AgCuSb2Se4 (space group #15) was studied in MPB, on r²SCAN with the gap of HSE06, where its smallest distance between the centers of two waveguides for 1550 nm light equals 972 nm.
Within MPB, on r²SCAN with the gap of HSE06, Li2HfNbIrPtGa2 (space group #160) (gap: HSE06, wavelength: 1550, height: 310) is found to have a smallest distance between the centers of two waveguides for 1550 nm light of 777 nm.
Within MPB, on r²SCAN+rVV10 with the gap of HSE06, LiTiIrSn (space group F-43m) is found to have a smallest distance between the centers of two waveguides for 1550 nm light of 794 nm.
CuN3 (space group #141) was studied in MPB, on r²SCAN+rVV10 with the gap of HSE06, where its smallest distance between the centers of two waveguides for 1550 nm light equals 1325 nm.